First-principles data

DFT-r2SCAN predicts that Ca4As2S (I-42d) (at 600 K) has a lattice thermal conductivity of 1.1 W/(m K), an isotopically pure lattice thermal conductivity of 1.1 W/(m K), a lattice thermal conductivity in 100 nm grains of 1.1 W/(m K), a lattice thermal diffusivity of 0.67 mm²/s, an isochoric heat capacity of 1.66 MJ/(m³ K) and a heat capacity weighted anharmonic linewidth percent of frequency of 5.2. r2SCAN+U predicts that hexagonal Ba$_2$CrNbO$_6$ (#194) (600 K) has a lattice thermal conductivity of 2.8 W/(m K), an isotopically pure lattice thermal conductivity of 2.8 W/(m K), a lattice thermal conductivity in 100 nm grains of 2.3 W/(m K), a lattice thermal diffusivity of 0.97 mm²/s, an isochoric heat capacity of 2.88 MJ/(m³ K) and a heat capacity weighted anharmonic linewidth percent of frequency of 3.7. r2SCAN+rVV10 predicts that monoclinic AgMgGaSe$_3$ (#8) (300 K) has a lattice thermal conductivity of 1.5 W/(m K), an isotopically pure lattice thermal conductivity of 1.6 W/(m K), a lattice thermal conductivity in 100 nm grains of 1.1 W/(m K), a lattice thermal diffusivity of 0.99 mm²/s, an isochoric heat capacity of 1.55 MJ/(m³ K) and a heat capacity weighted anharmonic linewidth percent of frequency of 3.5. DFT-r2SCAN predicts that monoclinic silver(I,III) oxide (300 K) has a lattice thermal conductivity of 6.8 W/(m K), an isotopically pure lattice thermal conductivity of 6.8 W/(m K), a lattice thermal conductivity in 100 nm grains of 5.3 W/(m K), a lattice thermal diffusivity of 2.6 mm²/s, an isochoric heat capacity of 2.56 MJ/(m³ K) and a heat capacity weighted anharmonic linewidth percent of frequency of 1.4. DFT-r2SCAN predicts that TiRhCa₂O₆ (No. 14) (at 600 K) has a lattice thermal conductivity of 3.4 W/(m K), an isotopically pure lattice thermal conductivity of 3.4 W/(m K), a lattice thermal conductivity in 100 nm grains of 2.9 W/(m K), a lattice thermal diffusivity of 0.97 mm²/s, an isochoric heat capacity of 3.47 MJ/(m³ K) and a heat capacity weighted anharmonic linewidth percent of frequency of 5.8. r2SCAN+rVV10 predicts that KSnAs (P63mc) (at 600 K) has a lattice thermal conductivity of 1.6 W/(m K), an isotopically pure lattice thermal conductivity of 1.6 W/(m K), a lattice thermal conductivity in 100 nm grains of 1.3 W/(m K), a lattice thermal diffusivity of 1.2 mm²/s, an isochoric heat capacity of 1.32 MJ/(m³ K) and a heat capacity weighted anharmonic linewidth percent of frequency of 3.7. DFT-r2SCAN gives Lu2TiO5 (Pnma) (at 300 K) a lattice thermal conductivity (a) of 5.5 W/(m K), a lattice thermal conductivity (b) of 9.2 W/(m K) and a lattice thermal conductivity (c) of 6.3 W/(m K). DFT-r2SCAN predicts that tetragonal Zn$_3$P$_2$S$_8$ (#118) (300 K) has a lattice thermal conductivity of 4.4 W/(m K), an isotopically pure lattice thermal conductivity of 4.5 W/(m K), a lattice thermal conductivity in 100 nm grains of 2.4 W/(m K), a lattice thermal diffusivity of 2.7 mm²/s, an isochoric heat capacity of 1.66 MJ/(m³ K) and a heat capacity weighted anharmonic linewidth percent of frequency of 1.8. r2SCAN+U predicts that trigonal LaCrTeO$_6$ (#163) (600 K) has a lattice thermal conductivity of 4.0 W/(m K), an isotopically pure lattice thermal conductivity of 4.0 W/(m K), a lattice thermal conductivity in 100 nm grains of 3.3 W/(m K), a lattice thermal diffusivity of 1.4 mm²/s, an isochoric heat capacity of 2.84 MJ/(m³ K) and a heat capacity weighted anharmonic linewidth percent of frequency of 2.1. DFT-r2SCAN predicts that cubic CoMnCr$_4$S$_8$ (#216) (300 K) has a lattice thermal conductivity of 20 W/(m K), an isotopically pure lattice thermal conductivity of 20 W/(m K), a lattice thermal conductivity in 100 nm grains of 8.1 W/(m K), a lattice thermal diffusivity of 9.9 mm²/s, an isochoric heat capacity of 2.04 MJ/(m³ K) and a heat capacity weighted anharmonic linewidth percent of frequency of 0.53. r2SCAN+rVV10 predicts that monoclinic Hg$_2$CdTe$_3$ (#9) (300 K) has a lattice thermal conductivity of 0.53 W/(m K), an isotopically pure lattice thermal conductivity of 0.53 W/(m K), a lattice thermal conductivity in 100 nm grains of 0.41 W/(m K), a lattice thermal diffusivity of 0.45 mm²/s, an isochoric heat capacity of 1.17 MJ/(m³ K) and a heat capacity weighted anharmonic linewidth percent of frequency of 6.4. r2SCAN+rVV10 gives rhombohedral ordered Ga$_{0.5}$Al$_{0.5}$Sb (#160) (300 K) a lattice thermal conductivity (a) of 41 W/(m K), a lattice thermal conductivity (b) of 41 W/(m K) and a lattice thermal conductivity (c) of 38 W/(m K). r2SCAN+rVV10 gives InSnSe (P-3m1) (at 600 K) (remark: metallic, and in good metals electrons carry most of the heat; the lattice part leaves out scattering by electrons, so may be too high) a lattice thermal conductivity (a) of 2.4 W/(m K), a lattice thermal conductivity (b) of 2.4 W/(m K) and a lattice thermal conductivity (c) of 0.66 W/(m K). DFT-r2SCAN gives monoclinic ScTaO$_4$ (scandium tantalate) (#14) (600 K) a lattice thermal conductivity of 4.5 W/(m K), an isotopically pure lattice thermal conductivity of 4.5 W/(m K), a lattice thermal conductivity in 100 nm grains of 3.8 W/(m K), a lattice thermal diffusivity of 1.4 mm²/s, an isochoric heat capacity of 3.22 MJ/(m³ K) and a heat capacity weighted anharmonic linewidth percent of frequency of 5.2. r2SCAN+U gives triclinic CuMn$_2$CrO$_6$ (#1) (600 K) a lattice thermal conductivity of 5.6 W/(m K), an isotopically pure lattice thermal conductivity of 5.6 W/(m K), a lattice thermal conductivity in 100 nm grains of 4.3 W/(m K), a lattice thermal diffusivity of 1.4 mm²/s, an isochoric heat capacity of 3.89 MJ/(m³ K) and a heat capacity weighted anharmonic linewidth percent of frequency of 2.6. DFT-r2SCAN predicts that Cu2ZnSiSe3S (Cm) (at 600 K) has a lattice thermal conductivity of 2.4 W/(m K), an isotopically pure lattice thermal conductivity of 2.5 W/(m K), a lattice thermal conductivity in 100 nm grains of 1.4 W/(m K), a lattice thermal diffusivity of 1.2 mm²/s, an isochoric heat capacity of 2.00 MJ/(m³ K) and a heat capacity weighted anharmonic linewidth percent of frequency of 6.1. DFT-r2SCAN predicts that LiAlSe₂ (Pna2₁, No. 33) (at 300 K) has a lattice thermal conductivity (a) of 8.9 W/(m K), a lattice thermal conductivity (b) of 8.5 W/(m K) and a lattice thermal conductivity (c) of 9.8 W/(m K). DFT-r2SCAN gives orthorhombic ScGaS$_3$ (#62) (300 K) a lattice thermal conductivity of 9.5 W/(m K), an isotopically pure lattice thermal conductivity of 9.6 W/(m K), a lattice thermal conductivity in 100 nm grains of 4.8 W/(m K), a lattice thermal diffusivity of 6.0 mm²/s, an isochoric heat capacity of 1.60 MJ/(m³ K) and a heat capacity weighted anharmonic linewidth percent of frequency of 1.2. DFT-r2SCAN gives trigonal Sc$_2$O$_2$S (scandium oxysulfide) (#164) (600 K) a lattice thermal conductivity (a) of 7.6 W/(m K), a lattice thermal conductivity (b) of 7.6 W/(m K) and a lattice thermal conductivity (c) of 5.3 W/(m K). r2SCAN+rVV10 gives trigonal RbKZn$_2$Sb$_2$ (#164) (300 K) a lattice thermal conductivity (a) of 3.5 W/(m K), a lattice thermal conductivity (b) of 3.5 W/(m K) and a lattice thermal conductivity (c) of 0.91 W/(m K). r2SCAN+rVV10 predicts that monoclinic PtSnSe$_4$ (#12) (300 K) has a lattice thermal conductivity of 16 W/(m K), an isotopically pure lattice thermal conductivity of 17 W/(m K), a lattice thermal conductivity in 100 nm grains of 8.1 W/(m K), a lattice thermal diffusivity of 9.7 mm²/s, an isochoric heat capacity of 1.66 MJ/(m³ K) and a heat capacity weighted anharmonic linewidth percent of frequency of 0.59. r2SCAN+rVV10 gives monoclinic SrHfTe$_3$ (#12) (600 K) a lattice thermal conductivity (a) of 1.1 W/(m K), a lattice thermal conductivity (b) of 0.98 W/(m K) and a lattice thermal conductivity (c) of 0.72 W/(m K). r2SCAN+rVV10 gives Hg2SnSiAs4 (I-4) (at 600 K) a lattice thermal conductivity of 0.42 W/(m K), an isotopically pure lattice thermal conductivity of 0.42 W/(m K), a lattice thermal conductivity in 100 nm grains of 0.38 W/(m K), a lattice thermal diffusivity of 0.27 mm²/s, an isochoric heat capacity of 1.57 MJ/(m³ K) and a heat capacity weighted anharmonic linewidth percent of frequency of 7.5. DFT-r2SCAN gives monoclinic Ba(IO$_3$)$_2$ (barium iodate) (#15) (300 K) a lattice thermal conductivity (a) of 1.4 W/(m K), a lattice thermal conductivity (b) of 0.78 W/(m K) and a lattice thermal conductivity (c) of 1.5 W/(m K). DFT-r2SCAN gives half-Heusler DyPtSb (300 K) a lattice thermal conductivity of 5.6 W/(m K), an isotopically pure lattice thermal conductivity of 5.7 W/(m K), a lattice thermal conductivity in 100 nm grains of 3.8 W/(m K), a lattice thermal diffusivity of 3.3 mm²/s, an isochoric heat capacity of 1.71 MJ/(m³ K) and a heat capacity weighted anharmonic linewidth percent of frequency of 0.90. r2SCAN+U gives rhombohedral Ni$_2$MnSnO$_6$ (#146) (600 K) a lattice thermal conductivity (a) of 7.0 W/(m K), a lattice thermal conductivity (b) of 7.0 W/(m K) and a lattice thermal conductivity (c) of 8.0 W/(m K). r2SCAN+rVV10 gives Cu2InAlTe4 (I-4) (at 300 K) a lattice thermal conductivity of 8.3 W/(m K), an isotopically pure lattice thermal conductivity of 8.4 W/(m K), a lattice thermal conductivity in 100 nm grains of 3.5 W/(m K), a lattice thermal diffusivity of 6.0 mm²/s, an isochoric heat capacity of 1.39 MJ/(m³ K) and a heat capacity weighted anharmonic linewidth percent of frequency of 1.2. r2SCAN+U predicts that monoclinic Ge$_2$V$_2$O$_7$ (#15) (300 K) has a lattice thermal conductivity of 5.7 W/(m K), an isotopically pure lattice thermal conductivity of 5.7 W/(m K), a lattice thermal conductivity in 100 nm grains of 3.6 W/(m K), a lattice thermal diffusivity of 2.5 mm²/s, an isochoric heat capacity of 2.33 MJ/(m³ K) and a heat capacity weighted anharmonic linewidth percent of frequency of 2.1. r2SCAN+U predicts that tetragonal CrVAsO$_6$ (#102) (300 K) has a lattice thermal conductivity (a) of 24 W/(m K), a lattice thermal conductivity (b) of 24 W/(m K) and a lattice thermal conductivity (c) of 29 W/(m K). r2SCAN+rVV10 gives orthorhombic BaY$_2$S$_4$ (#62) (300 K) a lattice thermal conductivity (a) of 2.6 W/(m K), a lattice thermal conductivity (b) of 5.2 W/(m K) and a lattice thermal conductivity (c) of 2.6 W/(m K). r2SCAN+rVV10 predicts that orthorhombic Ag$_2$SiTe$_3$ (#36) (300 K) has a lattice thermal conductivity (a) of 0.54 W/(m K), a lattice thermal conductivity (b) of 0.52 W/(m K) and a lattice thermal conductivity (c) of 0.54 W/(m K). DFT-r2SCAN gives tetragonal Gd$_2$O$_2$Te (gadolinium oxytelluride) (#139) (600 K) a lattice thermal conductivity (a) of 3.3 W/(m K), a lattice thermal conductivity (b) of 3.3 W/(m K) and a lattice thermal conductivity (c) of 0.93 W/(m K).